Calculated properties

transition-state theory on rev-vdW-DF2//r2SCAN+rVV10 gives the reaction SiH(NMe2)3 → Si(NMe2)3* + H* (SiH(NMe2)3 = tris(dimethylamino)silane) at a full inhibitor layer of butanethiol (bound by BuSH → C4H9S* + ½ H2; 6.1 per nm²), less one molecule per cell, on bare W(110) slab (1.48 nm² supercell, gas pressure 10 Pa) (remark: not checked against measurements; from a constrained structure, not a true saddle; the final products' energy is unknown; the inhibitors move aside, over an unknown barrier; the reference layer relaxed to a lower form; with estimated vibrations) a log10(r_net / s⁻¹) per site at 150 °C, competing reactions neglected of -48.8, a log10(r_net / s⁻¹) per site at 250 °C, competing reactions neglected of -40.2 and a log10(r_net / s⁻¹) per site at 350 °C, competing reactions neglected of -34.4.
transition-state theory on r2SCAN+rVV10 gives the reaction O-H* + Ru(PhEt)(Et-chd) → O-Ru(PhEt)(Et-chd·H)* (Ru(PhEt)(Et-chd) = (1-ethyl-1,4-cyclohexadiene)(ethylbenzene)ruthenium) on amorphous WO3 with 4.1 OH per nm² (a model of tungsten's native oxide) (1.46 nm² cell, gas at 10 Pa) (remark: this method missed its lab check on sticking probabilities; a higher saddle may lie on the way; a lower path may exist; an electron probably moves on adsorption; an upper limit; crowded by its periodic images; one patch of a glass that a learned potential made; the adsorbed molecule is an ion; the product can fall back, so it assumes a further step that takes 1 s; with estimated vibrations) a log10(r_net / s⁻¹) per site at 150 °C, competing reactions neglected of -2.9, a log10(r_net / s⁻¹) per site at 250 °C, competing reactions neglected of -2.7, a log10(r_net / s⁻¹) per site at 350 °C, competing reactions neglected of -2.7 and a log10(r_net / s⁻¹) per site at 450 °C, competing reactions neglected of -4.0.
transition-state theory on rev-vdW-DF2//r2SCAN+rVV10 gives the reaction SiMe2(C2H4CF3)(NMe2) → C7H15F3NSi* + H* (by C-H scission, with the H going to the surface's N; SiMe2(C2H4CF3)(NMe2) = (dimethylamino)dimethyl(3,3,3-trifluoropropyl)silane) on bare TiN(100) (1.16 nm² cell, gas at 10 Pa) (remark: this method missed its lab check on sticking probabilities; crowded by its periodic images; the product can fall back, so it assumes a further step that takes 1 s; with estimated vibrations) a log10(r_net / s⁻¹) per site at 150 °C, competing reactions neglected of -14.4, a log10(r_net / s⁻¹) per site at 250 °C, competing reactions neglected of -15.0, a log10(r_net / s⁻¹) per site at 350 °C, competing reactions neglected of -15.4 and a log10(r_net / s⁻¹) per site at 450 °C, competing reactions neglected of -15.6.
transition-state theory on optB88-vdW//r2SCAN+rVV10 gives the reaction Ru(cymene)(chd·H)* + H2 → RuH(cymene)(chd·H)* + H* (with that H on an atom that held the fragment) on non-crystalline Ta2O5 (OH coverage 4.7 nm⁻²) carrying the adduct of O-H* + Ru(cymene)(chd) → O-Ru(cymene)(chd·H)* (1.27 nm² supercell, gas pressure 10 Pa) (remark: not checked against measurements; a by-product's leaving isn't counted; a lower path may exist; a product has no bond to the surface, and might desorb; one patch of a glass that a learned potential made; other bonds change too; the product can fall back, so it assumes a further step that takes 1 s; the slab has a lower form; with estimated vibrations) a log10(r_net / s⁻¹) per site at 150 °C, competing reactions neglected of -8.2, a log10(r_net / s⁻¹) per site at 250 °C, competing reactions neglected of -8.1, a log10(r_net / s⁻¹) per site at 350 °C, competing reactions neglected of -8.6 and a log10(r_net / s⁻¹) per site at 450 °C, competing reactions neglected of -8.9.